We ran DFT (r2SCAN) on AgAl₃Te₅ in P2₁ and found that its magnetic moment is 0.00 μB/atom.